DFT results

crystal  symmetry  functional  result
VFeP  Pnma, no. 62  PBEsol, quasi-harmonic to first order  mean linear thermal expansion at 300 K by PBEsol 7.2 10⁻⁶/K; mean linear thermal expansion from 300 to 1000 K by PBEsol 8.3 10⁻⁶/K; mean Grüneisen parameter at 300 K by PBEsol 1.78; thermal pressure coefficient at 300 K by PBEsol 5.66 MPa/K
CaCuSb  P-62m, no. 189  PBEsol, quasi-harmonic to first order  mean linear thermal expansion at 300 K by PBEsol 21.5 10⁻⁶/K; mean Grüneisen parameter at 300 K by PBEsol 2.14
YbPdTl  P-62m  PBEsol, quasi-harmonic to first order  mean linear thermal expansion at 300 K by PBEsol 15.3 10⁻⁶/K; mean linear thermal expansion from 300 to 1000 K by PBEsol 15.6 10⁻⁶/K; mean Grüneisen parameter at 300 K by PBEsol 1.76
LaB2C2  I4/mcm, no. 140  PBEsol, quasi-harmonic to first order  mean linear thermal expansion at 300 K by PBEsol 5.0 10⁻⁶/K; mean linear thermal expansion from 300 to 1000 K by PBEsol 6.4 10⁻⁶/K; mean Grüneisen parameter at 300 K by PBEsol 1.09